{"formula": "Ti2Nb4Co7", "sg": "R3m", "case": "Hf substituting for Ti (15-fold site), 1 in 8", "xc": "DFT-r2SCAN", "unit-cell edge length a [Å]": 4.851, "unit-cell parameter c [Å]": 26.19, "average distance from the dopant site to its 15 nearest neighbors [Å]": 2.932, "relative change in mean atomic volume [%]": 0.625}